Simulation summary

1. CaNbSi2O7 in C2, neutral interstitial F atom (F(i)), 33 atoms per supercell, pure elements as reference: SevenNet-l3i5 (machine-learned potential) ΔE_f -3.09 eV
2. Ba2Au5Sb2As in P-4m2: r²SCAN ΔE_f -0.56 eV atom⁻¹
3. Hf3S2Se2Te2 in C2: DFT-LDA (remark: doubtful: it includes the strain energy of another functional's geometry) ΔE_f -1.26 eV atom⁻¹
4. NiRhF6 (nickel rhodium fluoride) in R-3: r²SCAN atomic volume 11.7 Å^3/atom